Computed values

With MVS, we obtain for triclinic Ag6BiSbS4Se4 (P1) (remark: doubtful: the gap is so narrow that the bands may be crossed or inverted) a calculated direct gap Eg,dir of 0.044 eV.
Calculations on Fe4Co2PdNi3 (Amm2) with r2SCAN meta-GGA yield a mass density of 8.922 g/cm³, a mean distance to the closest neighbouring atom of 2.497 Å, an a of 3.501 Å, a unit-cell parameter b of 3.668 Å, a cell parameter along the c axis of 18.08 Å and a mean bond length between the Pd site and its 12 nearest neighbours of 2.567 Å.
Calculations on monoclinic HfSeTe (C2) with rev-vdW-DF2 (remark: doubtful: it relaxed to a cell whose proportions differ from the given one's by over 8%) yield an enthalpy of formation of -0.9 eV per atom.
With PET-OMAD-S (machine-learned potential), we obtain for Sc3Cu2Li (P4/mmm) an enthalpy of formation of -0.1 eV per atom.
Calculations on monoclinic Sc4SiO8 (C2/m) with GGA-PBEsol yield an atomic volume of 11 Å^3/atom.
Calculations on orthorhombic CrRu2MgZn (Pmmn) ((100) in-plane biaxial strain of +1.5%) with r2SCAN meta-GGA yield a density of states within about 0.4 eV of the Fermi energy of 0.694 states/eV per atom, a strain-induced change in total energy of 3.961 meV atom⁻¹ and a half-trace of the in-plane stress tensor (compression negative) of 2.964 GPa.
Calculations on hexagonal Y3PdNiCuGa3 (P-6) with SevenNet-0 (machine-learned potential) (remark: doubtful: it relaxed to a cell whose proportions differ from the given one's by over 8%) yield an enthalpy of formation of -0.7 eV per atom.
With optB86b-vdW+U+SOC, we obtain for Gd2NiZn3 (Pmm2) a density of states within about 0.2 eV of the Fermi energy of 0.721 states/eV per atom, a maximum local spin moment of 6.946 Bohr magnetons and a maximum absolute local orbital moment of 0.015 Bohr magnetons.
With r2SCAN meta-GGA, we obtain for cubic ZrRuCoGa (F-43m) a VRH Poisson's ratio of 0.289, a longitudinal wave velocity of the polycrystalline aggregate of 5.962 km s⁻¹, a transverse acoustic velocity vT in polycrystalline form of 3.248 km s⁻¹ and a Debye temperature (elastic) of 442.3 K.
With r2SCAN meta-GGA, we obtain for monoclinic Cd5SSeTe3 (Cm) (+4.5% biaxial strain parallel to (001), zero out-of-plane strain) a half-trace of the in-plane stress tensor (compression negative) of 3.644 GPa.
With rMS-RPBEl, we obtain for trigonal Cd2Al3 (P-3m1) an atomic volume of 21 Å^3/atom.
Calculations on hexagonal ordered Sn0.5Ge0.5 (P6_3mc) with DFT-LDA yield an atomic volume of 28 Å^3/atom.
With PET-OMAD-S (machine-learned potential), we obtain for orthorhombic Ag2HgSiSe4 (Pmn2_1) a bulk modulus K of 52 GPa.
With r2SCAN meta-GGA, we obtain for Pd5ZnBi (P4/mmm) (+3% biaxial strain in the (001) plane) a half-trace of the in-plane stress tensor (compression negative) of 2.047 GPa.
With WC, we obtain for In5Al3PSb7 (Pmm2) a calculated electronic band gap of 0.0 eV.
Calculations on orthorhombic V5In (Cmmm) with PET-MAD-S 1.6 (machine-learned potential) yield a G_VRH of 59.39 GPa, a Hill-averaged Young's modulus of 158.1 GPa, a VRH Poisson's ratio of 0.331, a longitudinal wave velocity of the polycrystalline aggregate of 5.784 km s⁻¹, a transverse acoustic velocity vT in polycrystalline form of 2.908 km s⁻¹ and a Debye temperature (elastic) of 397.6 K.